Simulation summary

| Compound | Case | Method | Remark | Result |
|---|---|---|---|---|
| gaseous GaClI2⁺ | doublet, cation of: chlorodiiodogallium | ωB97X-D3(BJ) | - | harmonic normal-mode frequency no. 1 of 6 counted from the lowest 78 cm^-1; harmonic normal-mode frequency no. 2 of 6 counted from the lowest 96 cm^-1; harmonic normal-mode frequency no. 3 of 6 counted from the lowest 96 cm^-1; harmonic normal-mode frequency no. 4 of 6 counted from the lowest 212 cm^-1; harmonic normal-mode frequency no. 5 of 6 counted from the lowest 240 cm^-1; harmonic normal-mode frequency no. 6 of 6 counted from the lowest 521 cm^-1 |
| otherwise hydrogen-saturated 2×1 silicon (001) surface | band of the Si-B stretch of BH2 bonded to Ge and Si (mixed with the skeletal bend at Ge bonded to B and two Si; motion of the slab's own bonds; one mode per cell) at the reacting site after the step BH3(g) → BH2* + H* (at the two atoms of one dimer (bare Si and bare Ge)), 2.4 nm² cell | PBEsol | the product may have lower forms | ν̃_harm 492 cm^-1 |